Simulation summary

When the aqueous cleavage of the Zn-O bond of Zn(OH)(H2O)2-OSn(OH)3 (a cluster model of an oxide of In, Ga, Zn or Sn, such as IGZO or ITO) by oxalic acid (3 additional explicit H₂O, etchant at 1 mol L⁻¹, path starting with binding of the new group at the metal center) is calculated with LC-ωPBE-D3(BJ)/SMD//B3LYP-D4 (remark: this method missed its lab check; includes the metal's uptake of water; the metal may hold too few waters; forms with a further bridge, which can be much lower, were left out), the Gibbs energy of the product complex relative to the separated reactants (25 °C) is -152.5 kJ/mol.

We ran DFT-r2SCAN on tungsten in an interstitial position in Si2CN4 (Aea2) (remark: the spin is unsure; a lower state may be missing) and found that its unpaired electrons (charge +3) is 1, its unpaired electrons (charge +2) is 0.0, its unpaired electrons (charge +1) is 1, its unpaired electrons (charge 0) is 0.0, its unpaired electrons (charge -1) is 1 and its unpaired electrons (charge -3) is 1.

We ran HSE06 ΔSCF on r2SCAN+rVV10 geometries on an N atom (in C2H6N; bonded to 2 C, and to Ti of the surface) of the adsorbed product of the step Ta(NMe2)5 → Ta(NMe2)4* + NMe2* on bare TiO2 anatase (101) surface (adsorbate coverage of 0.86 per nm²) (remark: its lab check passed, but had no case like this; the product may have lower forms) and found that its core-level N 1s binding energy (from the vacuum level of the adsorbate-free surface, calibrated to one measured line) is 403.01 eV.

When the reaction Co(tmeda)Cl2* → Co(CH3N(CH2)CH2CH2N(CH3)CH3)Cl2* + H* on Si-terminated CoSi2(111) precovered with 8.1 H per nm² (1.49 nm² cell, tmeda: tetramethylethylenediamine) is calculated with harmonic transition-state theory on optB88-vdW//rev-vdW-DF2 (remark: the same calculation in rev-vdW-DF2 missed its lab check on clean surfaces' barriers; the layer has a lower arrangement that the search missed; the barrier may be far too high, as the path may not begin at the reactant's lowest pose; may be too fast, as any rise to the separated fragments isn't counted), the log10 of the reaction probability per collision from the gas (300 °C, if the layer doesn't block it) is -2.3.

We ran DFT-r2SCAN on O vacancy with added H near the amorphous HfO2/amorphous InGaZnO4 interface (z = 0.8 Å into amorphous InGaZnO4, with z = 0 at interface 1) (remark: one site in one model; a nearby site is lower; a lower state of another sort isn't counted; includes a wider rearrangement of the stack; a lower structure may be missing; the passivant doesn't stay bonded at the defect; not checked against measurements) and found that its passivation reaction energy (negative if exothermic) exchanging atoms with H2 molecules (Fermi level at mid-gap of amorphous InGaZnO4) is -2.00 eV.

We ran HSE06 ΔSCF on r2SCAN+rVV10 geometries on a C atom (bonded to 2 F and C, and to N of the surface) of intact adsorbed hexafluorobutadiene on bare AlN(10-10) (coverage 1.08 per nm²) (remark: not checked against measurements; at best metastable, as a reacted form is lower) and found that its core-level C 1s binding-energy shift (relative to C bonded to 2 F and C in gaseous C4F6) is -1.17 eV.

When the scandium–magnesium complex (Sc_Hf–Mg_Hf) in HfO2 (Pca2_1) (ground-state structure at each charge state q) is calculated with DFT-HSE06 (remark: the pair may not be bound; not checked against measurements), the relaxation volume (charge -3, Fermi level at the valence band top) is 4.3 Å³, the relaxation volume (charge -3, Fermi level at the conduction band bottom) is 0.1 Å³, the slope of the formation energy with tensile biaxial strain in the (001) plane (charge -3, Fermi level at the valence band top) is -48 meV/% and the slope of the formation energy with tensile strain under uniaxial stress along [100] (charge -3, Fermi level at the valence band top) is 39 meV/%.

We ran r2SCAN+rVV10 on an adatom of H on free-standing monolayer WSe2 (2H) under 2% biaxial compression and found that its most stable charge with Fermi level in mid gap is 0.00 e.

When the elementary step CH3CH2OH* → CH2CH2OH* + H* on CO-covered Ru(0001) with 9.8 preadsorbed CO per nm² (A = 1.02 nm²) is calculated with rev-vdW-DF2 (remark: this method missed its lab check on clean surfaces' barriers; any barrier to entering the layer is left out), the energy of the transition state relative to the gas-phase reactant is 0.00 eV.

When gaseous Sc(OMe) (name: methoxoscandium) is calculated with binary-encounter-Bethe (BEB) theory on G0W0 levels//ωB97X-D3(BJ) (remark: not checked against measurements), the total electron-impact ionization cross section at 50 eV is 10.0 Å², the total electron-impact ionization cross section at 70 eV is 10.2 Å², the total electron-impact ionization cross section at 100 eV is 9.71 Å², the total electron-impact ionization cross section at 200 eV is 7.59 Å², the total electron-impact ionization cross section at 500 eV is 4.45 Å² and the total electron-impact ionization cross section at 1000 eV is 2.70 Å².

When the reaction of SiH2(OCH3)2 with H2 to form SiH3OCH3 and CH3OH in the gas phase is calculated with ωB97X-D3(BJ), the Si-O distance (reacting bond in the first reactant) is 1.64 Å, the Si-O Mayer bond order (reacting bond in the first reactant) is 1.16, the Hirshfeld charge on the Si in the first reactant is 0.44 e, the H-H distance (reacting bond in the second reactant) is 0.76 Å and the H-H Mayer bond order (reacting bond in the second reactant) is 1.00.

When Si-Si bond cleavage in SiH2(SiH3)-SiH3 (a cluster model of silicon) by HF2⁻ in aqueous solution (no extra explicit waters, [etchant] = 1 mol/L, by an associative mechanism) is calculated with ωB97M-V/SMD//B3LYP-D4 (remark: this method missed its lab check; with so few waters the barrier may be far off), the gas-phase electronic part of the Gibbs energy barrier at 25 °C is -69.7 kJ/mol, the continuum solvation part of the Gibbs energy barrier at 25 °C is 105.1 kJ/mol, the zero-point part of the Gibbs energy barrier at 25 °C is 4.5 kJ/mol, the thermal enthalpy part of the Gibbs energy barrier at 25 °C is 3.6 kJ/mol and the entropic (-TΔS) part of the Gibbs energy barrier at 25 °C is 30.1 kJ/mol.

We ran RPBE on the Ta-decorated Σ7(321)/[-111] STGB in fcc-Ir (solute coverage of 1.21 nm⁻²) (remark: the same calculation in r2SCAN missed its lab check) and found that its segregation energy from its most stable site in bulk Ir (negative if bound) (most stable site) is -0.16 eV.

We ran RPBE-D3//r2SCAN+rVV10 on SF4 adsorbed on the clean m-ZrO2(-111) surface (coverage 0.75 × 10¹⁴ cm⁻², molecular state) (remark: not checked against measurements; at best metastable, as a reacted form is lower in r2SCAN+rVV10) and found that its adsorption energy (negative if bound) is -0.45 eV.

We ran RPBE//rev-vdW-DF2 on dissociation of adsorbed SiH2I2 into SiH2I* and I* on Si-terminated NiSi2(111) bearing 1.7 PF3 per nm² (A = 1.15 nm²) (remark: only an estimate, as no saddle converged; it binds differently on the clean surface) and found that its energy of the transition state less that on the clean surface, both relative to the gas is -0.07 eV.

We ran DFT-r2SCAN on Ni solute at the Σ3 (111)[1-10] STGB in fcc Al (one solute per 0.83 nm² of boundary area) (remark: not checked against measurements; may depend on the cell's size) and found that its free-surface segregation energy from a substitutional site in bulk Al (negative if bound) (solute left where the cleavage finds it) is 0.29 eV.

We ran RPBE//rev-vdW-DF2 on AlClI2 adsorbed on Al/Cu-terminated θ-CuAl2(101) (remark: the same calculation in rev-vdW-DF2 missed its lab check on binding energies; some starts fell apart, so it may be short-lived) and found that its harmonic free energy of adsorption at 10 Pa (200 °C) is 0.40 eV, its harmonic free energy of adsorption at 10 Pa (300 °C) is 0.66 eV and its harmonic free energy of adsorption at 10 Pa (400 °C) is 0.91 eV.

We ran DD-PBE0 on HSE06 geometries on the silicon–fluorine complex (Si_C–F_C) in 4H-SiC (4H polytype, charge 0, spin 1/2, on the quasi-cubic site of C and the quasi-cubic site of C, about C1 symmetry, nucleus: Si with 4 C at 1.85 to 1.90 Å, 2.97 Å from the atom with the most spin) (remark: the isotropic part lacks core polarization) and found that its isotropic ²⁹Si hyperfine coupling a is -24.5 MHz and its axial ²⁹Si hyperfine coupling b (A∥ = a + 2b) is -1.01 MHz.

When an In vacancy near the interface of pseudomorphic In0.5Ga0.5As on InP(001) (0.8 Å into the InP from interface 1, at a site bonded to 2 As + 2 P, Fermi level at the VBM of In0.5Ga0.5As, against tetragonal In) is calculated with HISS (remark: one site in one model; a broken-symmetry spin state; a hybrid's energy for a metal is a doubtful reference; not checked against measurements), the formation energy (charge -1) is 4.90 eV.

We ran ωB97M-V/SMD//B3LYP-D4 on the oxidation of the Si–H bond in the silicon cluster model Si(SiH3)3–H by aqueous H2O2 (cluster-continuum, 1 added explicit waters, etchant at 1 M, stepwise oxidative path) (remark: this method missed its lab check) and found that its Gibbs energy barrier at 25 °C (largest rise from the reactants or any minimum reached first) is 157.7 kJ/mol, its log10 of the Eyring rate per bond in s⁻¹ (25 °C, 1 mol/L of etchant) is -14.8 and its log10 of the second-order Eyring rate constant per bond in L mol⁻¹ s⁻¹ (25 °C, dilute limit) is -14.8.

We ran DFT-HSE06 on a Si dangling bond (backed by three C) with the Si replaced by N, near the interface of Al2O3 on 4H-SiC(0001) (0.9 Å into the 4H-SiC from its (0001) silicon-face interface with Al2O3 (interface 1)) (remark: one site in one model) and found that its length of the N atom's shortest bond, to C (charge state +2) is 1.420 Å and its intrinsic atomic orbital (IAO) charge of the N atom (charge state +2) is 0.12 e.

When a metal with a share of the trapped electrons at an O vacancy holding one H (charge -1; with two electrons trapped on metals) in amorphous In-Ga-O with In:Ga = 1:5 is calculated with DFT-r2SCAN (remark: such values missed their lab check; a learned potential made the glass; some sites may ionize in a larger cell; some sites aren't minima in HSE06; some sites include a lasting rearrangement of the glass; most sites are probably less stable than at charge +1), the size of the quadrupole coupling C_Q of ⁷¹Ga (mean over 42 sites where that is Ga) is 21.9 MHz, the size of the quadrupole coupling C_Q of ⁷¹Ga (lowest of 42 sites where that is Ga) is 6.2 MHz, the size of the quadrupole coupling C_Q of ⁷¹Ga (highest of 42 sites where that is Ga) is 41.8 MHz, the scatter (1σ) of the size of the quadrupole coupling C_Q of ⁷¹Ga (over 42 sites where that is Ga) is 6.4 MHz, the size of the quadrupole coupling C_Q of ⁷¹Ga (mean over the 25 sites where it's bonded to 3 O) is 23.0 MHz and the size of the quadrupole coupling C_Q of ⁷¹Ga (mean over the 9 sites where it's bonded to 3 O and 1 H) is 21.6 MHz.

We ran PBEsol on HSE06 geometries on K on Zn's site in wurtzite ZnO (P63mc) (charge 0, spin 1/2, about Cs symmetry, nucleus: O with 3 Zn at 2.04 to 2.07 Å and 1 K at 2.39 Å, with the most spin) (remark: another electronic state than HSE06's) and found that its isotropic ¹⁷O hyperfine coupling a is -14.5 MHz, its axial ¹⁷O hyperfine coupling b (A∥ = a + 2b) is -40.7 MHz, its quadrupole coupling eQVzz/h of ¹⁷O is -1.02 MHz and its net spin on the atom (in its Voronoi cell) is 0.287 electrons.

We ran r2SCAN+rVV10 on the reaction La-O + HBr → La-Br + H-O of one molecule with one La-O bond in amorphous La2O3 (at one 2.36 Å bond picked for a low product, with the attacked La bonded to 6 O, and the leaving O to 3 La at angles of 105° and 114° to the bond, before the molecule comes) (remark: a learned potential made the glass) and found that its Bader charge of the attacked La is 2.12 e and its Bader charge of the leaving O is -1.36 e.